Task: estimate the HSE result for tetragonal MgCdSe$_{2}$ in No. 123.
Answer: K$_{0}$ 68 GPa

Task: estimate the HSE result for trigonal Ba$_{3}$Sr$_{2}$Nb$_{4}$O$_{15}$ in No. 156.
Answer: volume 14 Å³/atom

Task: estimate the HSE result for B2SbAs in Cm (Cm order with 44% unlike pairs).
Answer: calculated VBM–CBM gap 1.3 eV

Task: estimate the HSE result for orthorhombic NiCu$_{2}$Al$_{4}$ in No. 65.
Answer: volume 14 Å³/atom

Q: What does PET-OMat-S (machine-learned potential) give for trigonal Ru$_{4}$PtNi in No. 156?
A: The volume is 14 Å³/atom.

Task: estimate the HSE result for cubic NiPt$_{3}$Si$_{8}$ in No. 221.
Answer: calculated VBM–CBM gap 0.0 eV

Task: estimate the GGA-PBEsol result for NaHgSe in C2/m (+2% uniaxial strain along [001]).
Answer: volume 28 Å³/atom

Task: estimate the r2SCAN0 result for MgZnSn2As4 in Fmm2.
Answer: calculated VBM–CBM gap 1.4 eV

Task: estimate the rev-vdW-DF2 result for monoclinic WMo$_{2}$S$_{3}$Se$_{3}$ in No. 8 (remark: doubtful).
Answer: conduction-band effective mass 0.66 m0

Q: What does PBEsol+DMFT give for orthorhombic Ti$_{5}$C$_{2}$N$_{3}$ in No. 71 (+1.5% equibiaxial strain in (001))?
A: The maximum PM-phase persistent d-shell moment is 0.109 Bohr magnetons, the largest equal-time local magnetic moment of any d shell is 1.472 Bohr magnetons and the mass enhancement factor is 1.149.

Q: What does GGA-PBEsol give for hexagonal Cs$_{6}$AgAuO$_{2}$ in No. 187?
A: The VRH shear modulus G is 3.57 GPa, the VRH-averaged elastic modulus E is 9.49 GPa, the elastic stiffness constant C$_{11}$ is 18.44 GPa, the elastic stiffness constant C$_{12}$ is 5.56 GPa and the elastic stiffness constant C$_{13}$ is 2.45 GPa.

Task: estimate the rVV10 result for triclinic C$_{12}$H$_{11}$Cl$_{3}$CoN$_{6}$ in No. 2 (remark: without LO-TO splitting).
Answer: highest optical phonon frequency at Γ 3311 cm⁻¹